Calculated properties

CdIrF6 [R-3], same cell size and shape as HgIrF6 by PBEsol -> magnetic moment 0.1 μB/atom
MnFe3Pd3Ni [Pmm2], +1.6% biaxial strain in the (001) plane by r²SCAN -> magnetic moment 1.9 μB/atom
YFeIn [C2/m] by vdW-DF-cx -> magnetic moment 0.5 μB/atom
MnFePtCo [Imm2], uniaxial strain ε = -3.6% along [100] by PBEsol -> magnetic moment 0.0 μB/atom